Crystal; Space group; Functional; Result
Co2IrSb6; No. 162; r2SCAN meta-GGA; "unscreened plasma energy of free electrons 3.17 eV; least unscreened plasma energy over polarisations 3.08 eV; lowest plasmon 17.29 eV; sunlight absorbed by an opaque piece 47 %; daylight through a 10 nm film 15 %; width of hyperbolic range 0.00 eV"
La2AuAl3; P63/mmc; r2SCAN meta-GGA; "unscreened plasma energy of free electrons 3.42 eV; least unscreened plasma energy over polarisations 2.92 eV; lowest plasmon 12.98 eV; plasmonic quality −ε1/ε2 at 633 nm 0.10; sunlight absorbed by an opaque piece 38 %; daylight through a 10 nm film 19 %"
Sc4RuRh2; No. 166; r2SCAN meta-GGA; "unscreened plasma energy of free electrons 2.80 eV; least unscreened plasma energy over polarisations 2.74 eV; lowest plasmon 10.87 eV; plasmonic quality −ε1/ε2 at 633 nm 0.28; sunlight absorbed by an opaque piece 43 %; daylight through a 10 nm film 37 %"
Ba2IrAgC; No. 123; r2SCAN meta-GGA; "unscreened plasma energy of free electrons 3.90 eV; least unscreened plasma energy over polarisations 2.45 eV; lowest plasmon 8.91 eV; plasmonic quality −ε1/ε2 at 633 nm 0.22; sunlight absorbed by an opaque piece 52 %; daylight through a 10 nm film 41 %"
TaRh2Ir; No. 123; r2SCAN meta-GGA; "unscreened plasma energy of free electrons 5.54 eV; least unscreened plasma energy over polarisations 5.46 eV; lowest plasmon 9.91 eV; sunlight absorbed by an opaque piece 40 %; daylight through a 10 nm film 9 %; width of hyperbolic range 0.00 eV"
Sc5Rh6In; No. 65; r2SCAN meta-GGA; "unscreened plasma energy of free electrons 3.25 eV; lowest plasmon 11.80 eV; plasmonic quality −ε1/ε2 at 633 nm 0.35; sunlight absorbed by an opaque piece 43 %; daylight through a 10 nm film 40 %; width of hyperbolic range 0.00 eV"
Sr2Ir3InSn4; No. 115; r2SCAN meta-GGA; "unscreened plasma energy of free electrons 4.17 eV; least unscreened plasma energy over polarisations 2.70 eV; lowest plasmon 13.30 eV; plasmonic quality −ε1/ε2 at 633 nm 0.13; sunlight absorbed by an opaque piece 41 %; daylight through a 10 nm film 33 %"
Y3SeS2; No. 164; r2SCAN meta-GGA; "unscreened plasma energy of free electrons 5.39 eV; least unscreened plasma energy over polarisations 5.30 eV; lowest plasmon 2.97 eV; width of clear window above plasmon 0.00 eV; plasmonic quality −ε1/ε2 at 633 nm 3.0; sunlight absorbed by an opaque piece 25 %"